Computed values

formula, space group, system, method, atomic volume [Å3/atom]
C10H10O4Se2, P-1, -, HSE06+D3, 10.5
Ta4RuCo7, P2/m, +2.4% isotropic strain within the (001) plane, DFT (PBEsol), 12.9
MnCuSn, I4mm, at 8 GPa, DFT (PBEsol), 14.5
Pt2NiAl4, R-3m, -, LAK, 15.0